Relaxed structures from a DFT study of these cases:
- a 2-atom Mn cluster on bare RuO2(110)
- a single Mn adatom on bare RuO2(110)
- a 3-atom Mn cluster on bare RuO2(110)
- a 4-atom Mn cluster on bare RuO2(110)
- a 5-atom Mn cluster on bare RuO2(110)
- a 6-atom Mn cluster on bare RuO2(110)

They can include metastable forms and reference structures, such as a clean host or a free molecule. Learned potentials proposed many of the starting structures, and made any amorphous part.

A slab (Mn6O72Ru36, net moment 4.6 μB), relaxed in RPBE with the first 36 atoms held:
114
Lattice="11.253 0 0 -4.1649 10.4539 0 0 0 27.3" pbc="T T F"
O 0 0 2
O 8.684 1.742 2
O 6.114 3.484 2
O 3.544 5.227 2
O 0.975 6.969 2
O -1.595 8.711 2
O 2.367 0.725 3.229
Ru 4.342 0.871 3.229
Ru 9.968 0.871 3.229
O 6.316 1.017 3.229
O -0.202 2.467 3.229
Ru 1.772 2.613 3.229
Ru 7.399 2.613 3.229
O 3.747 2.759 3.229
O 8.481 4.21 3.229
Ru -0.797 4.356 3.229
Ru 4.829 4.356 3.229
O 1.177 4.502 3.229
O 5.912 5.952 3.229
Ru 2.259 6.098 3.229
Ru 7.886 6.098 3.229
O -1.393 6.244 3.229
O 3.342 7.694 3.229
Ru -0.31 7.84 3.229
Ru 5.316 7.84 3.229
O 7.291 7.986 3.229
O 0.772 9.437 3.229
Ru -2.88 9.582 3.229
Ru 2.747 9.582 3.229
O 4.721 9.728 3.229
O 0 0 4.457
O 8.684 1.742 4.457
O 6.114 3.484 4.457
O 3.544 5.227 4.457
O 0.975 6.969 4.457
O -1.595 8.711 4.457
O 4.34 0.867 5.137
O 1.758 2.624 5.139
O -0.811 4.362 5.149
O 5.326 7.83 5.147
O 2.756 9.569 5.14
O 7.886 6.095 5.15
O 1.969 0.141 6.441
O 6.711 1.596 6.435
Ru 3.047 1.748 6.374
O 4.139 3.342 6.431
Ru 0.484 3.487 6.394
O 1.572 5.084 6.442
Ru 9.166 5.229 6.409
O 5.514 5.364 6.449
O -0.996 6.828 6.443
Ru 6.608 6.963 6.401
O 7.688 8.57 6.449
Ru 4.03 8.706 6.394
O 0.379 8.849 6.437
O 5.116 10.309 6.447
Ru 1.468 10.442 6.377
Ru 11.252 -0.001 6.479
Ru 8.682 1.737 6.481
O -0.6 1.883 6.452
Ru 6.11 3.48 6.468
O 8.083 3.622 6.46
Ru 3.542 5.223 6.477
Ru 0.974 6.967 6.477
O 2.944 7.106 6.452
Ru -1.592 8.711 6.468
O 4.343 0.873 7.581
O 1.755 2.634 7.63
O 2.76 9.57 7.636
O -0.795 4.375 7.678
O 7.889 6.101 7.694
O 5.322 7.83 7.661
O 6.111 3.509 8.443
O -1.611 8.657 8.447
O 8.69 1.734 8.471
O 3.538 5.231 8.471
O 0.964 6.936 8.474
O 7.071 10.435 8.471
O 2.353 0.722 9.566
Ru 4.34 0.86 9.568
O 6.327 0.994 9.606
O 3.718 2.749 9.643
Ru -0.852 4.352 9.579
Ru 7.878 6.088 9.607
Ru 5.371 7.811 9.561
O 0.787 9.418 9.648
O -0.271 2.495 9.745
Ru 1.701 2.594 9.661
Ru 7.395 2.624 9.707
Ru 4.829 4.363 9.724
Ru -0.329 7.807 9.73
Ru -2.881 9.555 9.711
Ru 2.809 9.563 9.673
Ru 9.962 0.857 9.766
O 8.465 4.21 9.754
O 5.923 5.931 9.802
Ru 2.272 6.118 9.75
O -1.421 6.234 9.815
O 3.422 7.668 9.765
O 7.308 7.969 9.828
O 4.779 9.668 9.765
O 1.104 4.521 9.989
O 0.15 0.167 11.077
O 8.532 1.577 11.071
O 5.971 3.228 11.147
O 3.497 5.152 11.117
O 1.039 7.071 11.131
O -1.466 8.95 11.139
Mn 6.891 0.777 11.681
Mn 1.743 1.033 11.68
Mn 4.432 2.269 11.661
Mn 2.232 3.849 11.703
Mn 0.008 9.982 11.663
Mn 2.106 8.471 11.805

A slab (Mn6O72Ru36, net moment 10.4 μB), relaxed in r2SCAN+rVV10 with the first 36 atoms held:
114
Lattice="11.253 0 0 -4.1649 10.4539 0 0 0 27.3" pbc="T T F"
O 0 0 2
O 8.684 1.742 2
O 6.114 3.484 2
O 3.544 5.227 2
O 0.975 6.969 2
O -1.595 8.711 2
O 2.367 0.725 3.229
Ru 4.342 0.871 3.229
Ru 9.968 0.871 3.229
O 6.316 1.017 3.229
O -0.202 2.467 3.229
Ru 1.772 2.613 3.229
Ru 7.399 2.613 3.229
O 3.747 2.759 3.229
O 8.481 4.21 3.229
Ru -0.797 4.356 3.229
Ru 4.829 4.356 3.229
O 1.177 4.502 3.229
O 5.912 5.952 3.229
Ru 2.259 6.098 3.229
Ru 7.886 6.098 3.229
O -1.393 6.244 3.229
O 3.342 7.694 3.229
Ru -0.31 7.84 3.229
Ru 5.316 7.84 3.229
O 7.291 7.986 3.229
O 0.772 9.437 3.229
Ru -2.88 9.582 3.229
Ru 2.747 9.582 3.229
O 4.721 9.728 3.229
O 0 0 4.457
O 8.684 1.742 4.457
O 6.114 3.484 4.457
O 3.544 5.227 4.457
O 0.975 6.969 4.457
O -1.595 8.711 4.457
O 4.355 0.888 5.105
O 1.784 2.624 5.105
O -0.787 4.358 5.105
O 7.884 6.106 5.102
O 5.32 7.86 5.102
O 2.754 9.6 5.104
Ru 5.637 0.013 6.333
Ru 3.066 1.752 6.335
Ru 0.494 3.496 6.337
Ru -2.08 5.235 6.327
Ru 6.59 6.981 6.335
Ru 4.05 8.721 6.341
Ru 0.016 0.009 6.438
O 1.985 0.158 6.37
O 6.725 1.605 6.407
Ru 8.702 1.751 6.424
O -0.579 1.896 6.388
O 4.143 3.351 6.402
Ru 6.122 3.496 6.407
O 8.095 3.636 6.375
O 1.572 5.095 6.4
Ru 3.55 5.242 6.415
O 5.517 5.382 6.366
O -0.993 6.833 6.39
Ru 0.986 6.984 6.398
O 2.962 7.128 6.356
O 7.689 8.572 6.402
Ru -1.589 8.722 6.392
O 0.389 8.872 6.36
O 5.132 10.315 6.419
O 7.865 6.098 7.529
O 4.357 0.886 7.59
O 1.787 2.613 7.583
O -0.807 4.341 7.553
O 5.282 7.827 7.571
O 2.752 9.58 7.582
O 6.125 3.507 8.334
O 1.061 7.051 8.321
O -1.527 8.805 8.306
O 0.07 0.046 8.399
O 8.743 1.767 8.373
O 3.551 5.276 8.36
Ru 4.401 0.924 9.449
Ru 1.853 2.617 9.444
Ru 8.006 6.154 9.434
O -1.279 6.297 9.391
Ru 2.804 9.677 9.44
O 8.579 4.259 9.471
Ru -0.66 4.364 9.464
O 5.976 5.991 9.522
Ru -0.23 7.967 9.531
O 7.379 8.029 9.491
Ru 7.445 2.653 9.566
Ru 4.838 4.38 9.57
O 1.258 4.492 9.566
Ru 2.232 6.114 9.599
Ru 5.375 7.93 9.558
Ru -2.768 9.619 9.616
O 4.737 9.813 9.607
O 2.458 0.752 9.689
Ru 10.035 0.919 9.663
O 6.37 1.079 9.651
O -0.089 2.478 9.679
O 3.799 2.791 9.673
O 0.841 9.528 9.68
O 3.331 7.783 9.817
O 8.818 2.023 10.902
O 6.316 3.746 10.91
O 3.586 5.321 10.913
O 0.828 6.887 10.87
O -1.605 8.479 10.9
O 7.075 10.284 10.933
Mn 6.452 5.565 11.391
Mn -1.029 6.463 11.408
Mn 8.816 3.902 11.499
Mn 4.219 7.009 11.536
Mn 6.791 8.503 11.531
Mn 8.13 6.537 12.915

A slab (Mn6O72Ru36, net moment 5.9 μB), relaxed in RPBE with the first 36 atoms held:
114
Lattice="11.253 0 0 -4.1649 10.4539 0 0 0 27.3" pbc="T T F"
O 0 0 2
O 8.684 1.742 2
O 6.114 3.484 2
O 3.544 5.227 2
O 0.975 6.969 2
O -1.595 8.711 2
O 2.367 0.725 3.229
Ru 4.342 0.871 3.229
Ru 9.968 0.871 3.229
O 6.316 1.017 3.229
O -0.202 2.467 3.229
Ru 1.772 2.613 3.229
Ru 7.399 2.613 3.229
O 3.747 2.759 3.229
O 8.481 4.21 3.229
Ru -0.797 4.356 3.229
Ru 4.829 4.356 3.229
O 1.177 4.502 3.229
O 5.912 5.952 3.229
Ru 2.259 6.098 3.229
Ru 7.886 6.098 3.229
O -1.393 6.244 3.229
O 3.342 7.694 3.229
Ru -0.31 7.84 3.229
Ru 5.316 7.84 3.229
O 7.291 7.986 3.229
O 0.772 9.437 3.229
Ru -2.88 9.582 3.229
Ru 2.747 9.582 3.229
O 4.721 9.728 3.229
O 0 0 4.457
O 8.684 1.742 4.457
O 6.114 3.484 4.457
O 3.544 5.227 4.457
O 0.975 6.969 4.457
O -1.595 8.711 4.457
O 1.784 2.611 5.142
O -0.797 4.35 5.14
O 7.877 6.101 5.146
O 5.314 7.849 5.146
O 2.75 9.593 5.149
O 4.348 0.877 5.151
Ru 5.628 0.005 6.401
O 1.972 0.144 6.437
Ru 3.064 1.739 6.402
O -0.593 1.883 6.447
Ru 0.49 3.485 6.38
O 8.081 3.626 6.448
O 1.574 5.088 6.442
Ru 9.166 5.225 6.386
O 5.511 5.372 6.441
O -0.993 6.828 6.44
Ru 6.582 6.981 6.408
O 2.953 7.114 6.425
O 7.685 8.573 6.45
Ru -1.595 8.712 6.442
Ru 4.045 8.71 6.406
O 0.38 8.855 6.426
Ru 0.005 0.002 6.491
O 6.72 1.604 6.459
Ru 8.69 1.743 6.486
O 4.139 3.349 6.454
Ru 6.112 3.489 6.47
Ru 3.542 5.232 6.47
Ru 0.981 6.971 6.46
O 5.124 10.314 6.469
O -0.791 4.351 7.624
O 7.871 6.115 7.625
O 4.348 0.874 7.69
O 1.778 2.606 7.652
O 5.302 7.845 7.683
O 2.749 9.578 7.655
O 6.093 3.463 8.444
O 1.045 7.004 8.435
O -1.551 8.773 8.392
O 0.023 0.018 8.499
O 8.729 1.752 8.477
O 3.542 5.283 8.461
Ru 1.807 2.607 9.542
O -1.311 6.257 9.542
Ru 2.774 9.63 9.541
Ru 4.371 0.897 9.615
O 8.597 4.216 9.581
Ru -0.65 4.335 9.59
Ru 7.987 6.115 9.575
O 6.342 1.029 9.739
Ru 7.406 2.62 9.726
O 3.722 2.743 9.737
Ru 4.788 4.326 9.712
O 5.946 5.973 9.697
Ru -0.245 7.932 9.654
O 7.334 7.994 9.698
Ru -2.807 9.596 9.729
O 2.421 0.733 9.764
Ru 9.995 0.901 9.79
O -0.122 2.452 9.79
O 1.265 4.499 9.77
Ru 2.267 6.146 9.778
O 3.318 7.779 9.841
Ru 5.306 7.899 9.783
O 0.819 9.499 9.764
O 4.7 9.79 9.798
O 0.812 6.879 11.011
O 8.812 1.995 11.071
O 5.987 3.294 11.144
O 3.628 5.412 11.118
O -1.599 8.513 11.07
O 7.059 10.324 11.081
Mn 6.558 4.991 11.21
Mn 8.952 3.874 11.638
Mn -1.139 6.538 11.58
Mn 6.807 8.545 11.713
Mn 4.871 6.557 11.955
Mn 7.726 6.288 12.74
